Simulation summary

Task: estimate the r²SCAN result for an O atom (bonded to 1 In, 1 Ga and 1 Zn; 2.92 Å from the defect) at an O vacancy (charge +2; the missing O was bonded to 2 In, 1 Ga and 1 Zn; nearest metals Zn at 2.2 Å, In at 2.5 Å, In at 2.6 Å, Ga at 3.0 Å and Ga at 3.3 Å) in low-density a-InGaZnO<sub>4</sub> model with ρ = 5.53 g·cm⁻³ (remark: such values missed their lab check; a learned potential made the glass; includes a lasting rearrangement of the glass).
Answer: C_Q(¹⁷O) 5.54 MHz and η<sub>Q</sub> 0.33